We ran DFT-PBEsol on the band of the O-H stretch of hydrogen-bonded OH bonded to Si (one mode per cell) at the reacting site after the step O-H* + SiMe3Cl → O-SiMe2Cl* + CH4 on amorphous SiO2 surface with 4.1 OH groups per nm² (1.5 nm² cell) (remark: such values missed their lab check in r2SCAN+rVV10; one small patch, and a learned potential made the glass; the product may have lower forms) and found that its harmonic wavenumber is 3356 cm-1.